Simulation summary

NaLi2YP2 (space group P-3m1) by TASK -> harmonic average of the effective mass of holes over crystal directions 0.362 m₀
LaZnAl2Si (space group I4mm) by DFT (PBEsol) (remark: without LO-TO splitting) -> maximum zone-center phonon frequency (no LO-TO splitting) 328 cm⁻¹
Cr3Mo2WB6 (space group C2), cell parameters taken from Ta3Mo2WB6 by HISS -> DOS near E_F (about ±0.4 eV) 0.379 states/eV per atom
LiSrN (space group P42/mmc) by PBEsol+D3(BJ) -> cell volume per atom 17.0 Å³/atom